- clean W(110), reaction HfCp(NMe2)3 → C11H22HfN3* + H* (by C-H scission; HfCp(NMe2)3 = (cyclopentadienyl)tris(dimethylamido)hafnium) at a full inhibitor layer of butanal (bound by butanal → C4H7O* + ½ H2; 4.0 per nm²), cell footprint 1.48 nm²: r²SCAN+rVV10 QTAIM charge of the reacting W atom at the transition state 0.09 e, QTAIM charge of the reacting C atom at the transition state 0.54 e, QTAIM charge of the reacting H atom at the transition state -0.29 e